Within DFT (r2SCAN), the iron cobalt aluminum carbide Fe2CoAlC [P4/mmm, #123] is found to have a net magnetization of 0.00 μ_B/atom.